formula & space group & method & r2SCAN high-frequency relative permittivity \\
\hline
Be2Si2C3 & P42/nmc & r2SCAN & 6.76 \\
bismuth oxide & Fd-3m & r2SCAN & 4.90 \\
As4 S2 Se1 & Pnma & r2SCAN & 5.89 \\
MgZn8P2Se6 & Imm2 & r2SCAN & 7.03 \\